First-principles data

Cu5Ga7Sc in Imm2; r2SCAN; nearest neighbours (Cu–Ga): 2.48 Å; nearest neighbours (Ga–Ga): 2.56 Å; nearest neighbours (Sc–Ga): 2.89 Å